DFT results

Task: estimate the PBEsol result for ZrTiSn in P4/nmm, No. 129.
Answer: minimum optical phonon frequency ω_min at the Γ point (imaginary modes negative) 83.81 cm^-1, phonon-limited basal-plane resistivity at room temperature 30.24 μΩ cm, phonon-induced electrical resistivity in the c direction at room temperature 122.5 μΩ cm, electron-phonon coupling parameter 0.390 and average distance an electron travels between collisions at room temperature 3.575 nm